Compound  Space group  System  Method  Remark  Result
sublimation 1/2 Ga2(C5H4N)2(Me)4(s) → GaC7H10N(g) (C5H4N has SMILES [c-]1ccccn1)  -  molecular crystal, C2/c, Z = 4 (primitive cell), ordered model of the disordered structure  rev-vdW-DF2  this method missed its lab check on differences between like compounds; probably too high, as the crystal has no thermal expansion or disorder  sublimation entropy ΔS_sub at 298 K and 1 bar 228 J/(mol K)
amorphous mixed oxide of indium, gallium and zinc in the atomic proportions 2:3:1  -  nearest metal to an H on metal at an O vacancy holding one H (charge -1; with two electrons trapped on metals)  HSE06 ΔSCF on r²SCAN geometries  not checked against measurements; a learned potential made the glass; without the cell's charged background, about 0.2 eV higher per unit of positive charge; most sites are probably less stable than at charge +1  site-averaged In 3d CLS (5 In sites, site BE minus mean In BE in the defect-free film) -0.09 eV; In 3d binding energy minus its mean value in the defect-free film (minimum over 5 In sites) -0.49 eV; In 3d chemical shift with respect to the average In 3d binding energy in the defect-free film, highest of 5 sites where that atom is indium 0.29 eV
cubic BAs  F-43m  Ni_B, lowest-energy configuration for each charge state  HSE06  a charge isn't stable at this strain; not checked against measurements  change in defect formation energy at -2% biaxial strain in the (001) plane, most favorable orientation, charge state -2, Fermi level at the VBM 52 meV; change in defect formation energy at +2% biaxial strain in the (001) plane, most favorable orientation, charge state -2, Fermi level at the VBM -740 meV
amorphous form of Ga2O3  -  O atom (bonded to 3 Ga; 2.59 Å from the defect) at an O vacancy holding two H (charge +2; as one H on metal and a hydroxyl; the missing O was bonded to 3 Ga; nearest metals Ga at 1.9 Å, Ga at 2.3 Å, Ga at 2.5 Å, Ga at 2.7 Å and Ga at 2.9 Å)  r2SCAN  such values missed their lab check; a learned potential made the glass  ¹⁷O quadrupolar coupling constant C_Q 4.84 MHz; ηQ 0.14
aqueous cleavage of the Ge-Ge bond of GeH3-GeH3 (a cluster model of germanium) by F⁻ with NH4⁺  -  direct reaction with 1 M pre-associated etchant without forming an adduct, 3 extra explicit solvent waters  ωB97M-V/SMD//B3LYP-D4  this method missed its lab check; no saddle was found, so a constrained structure stands in for it  electronic energy of the first transition state relative to the separated reactants (Ge-F forms and Ge-Ge breaks) 92.4 kJ/mol; electronic energy of TS2 (Ge–O bond formation) relative to separated reactants 93.3 kJ mol⁻¹
TaC  Fm-3m  interstitial I, most stable site, I takes a site of C and pushes that atom out, I next to 6 Ta and 12 C, host C displaced off the lattice sites, I taken from HI with release of H2  r2SCAN  not checked against measurements; the small cell strains the interstitial, raising its energy  solution energy E_sol excluding zero-point energy 14.30 eV; ZPE-corrected solution energy 14.33 eV
Q³ α-cristobalite SiO2(101) surface (4.9 SiOH nm⁻²)  -  band of the rock of CH3 bonded to Si (the higher in wavenumber of 2 such; 2 modes per cell) at the reacting site after the step O-H* + SiMe3(NEt2) → O-SiMe2(NEt2)* + CH4, supercell cross-section 1.6 nm²  r²SCAN+rVV10  such values missed their lab check in r2SCAN+rVV10; the product may have lower forms  position of the band's lowest-lying mode in the harmonic approximation 834 cm^-1; position of the band's highest-lying mode in the harmonic approximation 857 cm^-1; ω_harm for an E-field along the surface normal 857 cm^-1; harmonic vibrational frequency (E ∥ surface) 837 cm^-1
amorphous form of In2O3  -  O atom (bonded to 3 In; 2.86 Å from the defect) at interstitial H (charge -1; as H on metal; nearest metals In at 1.8 Å, In at 2.0 Å, In at 3.1 Å, In at 3.2 Å and In at 3.2 Å)  r2SCAN  not checked against measurements; a learned potential made the glass; usually not the lowest form at this charge; without the cell's charged background, about 0.2 eV higher per unit of positive charge; with the core hole its sign may differ  initial-state chemical shift of the O 1s binding energy from its mean in the defect-free film -0.56 eV; defect-induced initial-state shift in the O 1s binding energy of the same atom -0.13 eV
RuO4 adsorbed on Ge(100)-(2×1), with one Cl on each dimer atom  -  coverage 0.78 per nm², reacted: 2 of its O on 1 Ge, 1 of its O on 2 Ge, inserted into a surface bond, and in the surface 2 Ge-Ge bonds opened  r²SCAN+rVV10  not checked against measurements; other products may be lower  ΔE_ads, reactive, from the gas phase (exothermic < 0) -1.96 eV
2H-AlN  -  (Zr_Al–Ti_Al) defect complex, lowest-energy configuration for each charge state  HSE06  not checked against measurements  relaxation volume of the defect with charge +1, electron chemical potential at the VBM 12.4 Å3; charge-state +1 relaxation volume, Fermi level pinned to the conduction band edge 19.4 Å3; strain derivative of the defect formation energy, dE_f/dε, for biaxial tension in the (001) plane, q = +1, EF at the VBM -281 meV/%; rate of change of the formation energy with uniaxial-stress tensile strain along [100], q = +1, Fermi energy at the valence band edge, lowest value over orientations -114 meV/%; formation energy change per unit tensile strain under [100] uniaxial stress, highest value over orientations, q = +1, EF at the valence band maximum -93 meV/%
reactant complex of the gas-phase ligand exchange Sb(N(CH3)2)3 + Al(CH3)3 → Sb(N(CH3)2)2(CH3) + Al(N(CH3)2)(CH3)2  -  singlet spin state  PBE0-D3(BJ)//ωB97X-D3(BJ)  not checked against measurements  enthalpy change from the free reactants at 298 K -104.1 kJ mol⁻¹
short-circuited RhAl(001)/Zn0.67Mg0.33O(0001)/RhAl(001) capacitor with a wurtzite film and Rh-terminated electrodes  -  8 cation planes thick, ordered alloy with zigzag chains of the rarer cation, CsCl-type RhAl strained to fit the film, abrupt single-domain model, at the interface that the polarization points away from  r²SCAN+rVV10  not checked against measurements; the electrode is strained by up to 5.8%  2D density of Mg(film)···Rh(electrode) close contacts 8.6 per nm²; shortest Mg(film)–Rh(electrode) distance 2.89 Å; avg. contact length, film Mg to electrode Rh 3.14 Å